- BaSrMgAsP (Cmc21, no. 36): r²SCAN + SOC Seebeck coefficient along b at zero doping and T = 600 K -279 μV K⁻¹
- Ba2CaBi2 (Cmc21, no. 36): r²SCAN + SOC (remark: The undoped crystal's own electrons and holes change the coefficient by 10 μV/K or more up to 10¹⁸ per cm³ at 900 K, and the second set's often at heavier doping and lower temperature too. Those values hang on the gap, and on giving electrons and holes the same relaxation time. r2SCAN usually makes a gap too narrow. HSE06 gives these bands a gap of 0.95 eV) Seebeck coefficient along c at zero doping and T = 600 K -53 μV K⁻¹